Simulation summary

Al5N2P2As (space group Imm2), on the lattice of Ga5N2P2As by EV93 -> calculated band gap 1.4 eV
CoGe2 (space group #140) by HSE12 -> calculated band gap 0.0 eV [lab value: CoGe2 (phase not stated): band gap 0 eV (metallic, no gap)]
CdZn3SeTeS2 (space group Pmm2) by DD-RSH-CAM -> calculated band gap 2.1 eV
ZnAl2SnN4 (space group I-4) by HISS -> calculated band gap 4.1 eV